Calculated properties

| formula | case | functional | remark | shortest bond from adsorbate F to surface Ta [Å] |
|---|---|---|---|---|
| SiF4 adsorbed on bare Ta(110) | coverage 0.81 per nm², intact | vdW-DF2 | at best metastable, as a reacted form is lower in r2SCAN+rVV10 | 2.19 |